First-principles data

monoclinic HfO2 [P21/c], Nb on Hf's site next to a vacancy of O, on the O site with 3 Hf neighbours at a mean 2.08 Å, net spin 1 μB at charge -2 and 2 μB at charge -3, in a metastable form at charge -2 by HSE06 (remark: a lower electronic state was found; the spin is unsure; the host also self-traps holes; such energies were too low in their lab check) => Eem^vert (h⁺ capture, initial q = -3) 4.54 eV